Calculated properties

r2SCAN gives HgRhNiIn in F-43m (in the MgRhNiIn lattice) a lowest zone-centre optic mode frequency (negative when imaginary) of 141.5 cm^-1.
PET-MAD-S 1.6 (machine-learned potential) gives In4AlAs4Sb in R3m a lowest zone-centre optic mode frequency (negative when imaginary) of 30.38 cm^-1.
PBEsol predicts that Sc2SbS in P-6m2 has a lowest zone-centre optic mode frequency (negative when imaginary) of 162.4 cm^-1, an ab-plane electron-phonon resistivity at 300 K of 29.13 μΩ-cm, a phonon contribution to the c-axis resistivity at 300 K of 50.94 μΩ-cm, a λe-ph of 0.289 and an average distance an electron travels between collisions at 300 K of 5.793 nm.
PET-MAD-S 1.6 (machine-learned potential) predicts that scheelite-type CaMoO4 in I41/a has a lowest zone-centre optic mode frequency (negative when imaginary) of 111.8 cm^-1.
PET-MAD-S 1.6 (machine-learned potential) predicts that Hg2Zn3S2Te3 in R3m has a lowest zone-centre optic mode frequency (negative when imaginary) of 19.65 cm^-1.
PET-MAD-S 1.6 (machine-learned potential) gives ordered Sn0.0625Ge0.75Si0.1875 in P3m1 ((0001) biaxial strain, ε = +1.5%) a lowest zone-centre optic mode frequency (negative when imaginary) of 29.90 cm^-1.
PBEsol gives MgZnO2 in R3m a lowest zone-centre optic mode frequency (negative when imaginary) of 117.1 cm^-1, a direction-averaged lattice contribution to the thermal conductivity at 300 K of 41.14 W/m·K, a κL perpendicular to c at 300 K of 46.76 W/m·K, a lattice thermal conductivity in the c direction at 300 K of 29.91 W/m·K and an isotopically pure lattice thermal conductivity κ_pure at 300 K, averaged over x, y and z of 44.83 W/m·K.
PET-MAD-S 1.6 (machine-learned potential) gives PbCd3Se2Te2 in Amm2 a lowest zone-centre optic mode frequency (negative when imaginary) of 20.87 cm^-1.
PBEsol predicts that Ga3BP4 in Pmm2 has a lowest zone-centre optic mode frequency (negative when imaginary) of 92.72 cm^-1, a direction-averaged lattice contribution to the thermal conductivity at 300 K of 40.56 W/m·K and an isotopically pure lattice thermal conductivity κ_pure at 300 K, averaged over x, y and z of 42.21 W/m·K.
r2SCAN predicts that Sr2Ca2SbBiO in I4mm (+2% uniaxial strain along [001]) has a lowest zone-centre optic mode frequency (negative when imaginary) of 63.94 cm^-1.
MACE-MPA-0 (machine-learned potential) gives TaZr3Ga2 in Fmm2 a lowest zone-centre optic mode frequency (negative when imaginary) of 50.52 cm^-1.
r2SCAN predicts that SrCo2Sn2 in I4/mmm has a lowest zone-centre optic mode frequency (negative when imaginary) of 89.82 cm^-1.
PBEsol gives Ga5BAs6 in Pmm2 a lowest zone-centre optic mode frequency (negative when imaginary) of 57.61 cm^-1, a direction-averaged lattice contribution to the thermal conductivity at 300 K of 21.43 W/m·K and an isotopically pure lattice thermal conductivity κ_pure at 300 K, averaged over x, y and z of 21.81 W/m·K.
MACE-MPA-0 (machine-learned potential) gives Cu3AgCl4 in I-42m a lowest zone-centre optic mode frequency (negative when imaginary) of 33.92 cm^-1.
SOGGA11 predicts that NbPt2 in Immm ((001) biaxial strain, ε = -0.8%) has a lowest zone-centre optic mode frequency (negative when imaginary) of 105.7 cm^-1.
HSE06 gives Li6YLuAs4 in C2/m ((100) biaxial strain, ε = +3%) a lowest zone-centre optic mode frequency (negative when imaginary) of 77.62 cm^-1.
PBEsol gives NiPdAu2In8 in I4/mmm (in the NiPdAu2Sn8 lattice) a lowest zone-centre optic mode frequency (negative when imaginary) of 56.44 cm^-1.
PBEsol predicts that ScZr2Zn6 in P6/mmm has a lowest zone-centre optic mode frequency (negative when imaginary) of 104.8 cm^-1.
PBEsol gives NaCu2VSe4 in P-42m (on the lattice of AgCu2VSe4) a lowest zone-centre optic mode frequency (negative when imaginary) of 18.18 cm^-1.
MACE-MPA-0 (machine-learned potential) gives HfRuTiSi2 in I-4m2 a lowest zone-centre optic mode frequency (negative when imaginary) of 64.46 cm^-1.
HSE06 predicts that BaCa2Br6 in P-31m (+2.4% axial strain along [0001] at fixed cross-section) has a lowest zone-centre optic mode frequency (negative when imaginary) of 32.39 cm^-1.
PET-OMat-S (machine-learned potential) gives Ir2Si3 in P63/mmc a lowest zone-centre optic mode frequency (negative when imaginary) of 54.95 cm^-1.
r2SCAN gives HgGe2Sn2Te5 in Imm2 a lowest zone-centre optic mode frequency (negative when imaginary) of -85.57 cm^-1.
vdW-DF predicts that BaAgSn3 in I4mm has a lowest zone-centre optic mode frequency (negative when imaginary) of 43.99 cm^-1.